Calculated properties

Ge:Ga ([Ga] = 10^20.12 cm⁻³) grown at 800 °C
functional: VASP (PBEsol with hybrid band edges)
log₁₀ of the hole density in cm⁻³: 20.12
log₁₀ solid solubility (cm⁻³): 20.58
chemical-potential supersaturation: -0.314 eV

AlOs<sub>2</sub>Ta (space group Fm-3m), (111) slab
functional: r²SCAN
surface energy: 3.8 J/m²

Heusler Fe<sub>2</sub>SiV
functional: r²SCAN
ρ: 7.10 g/cc
energy relative to competing phases: -21 meV atom⁻¹
energy of cohesion: 5.03 eV per atom
electronic density of states at the Fermi level N(E<sub>F</sub>): 0.36 per eV per atom

Al2O3: α-Al2O3 with 1 C and 2 H added, structure 7a425d
functional: our DFT code (PBEsol)
energy change from the start: -6.99 eV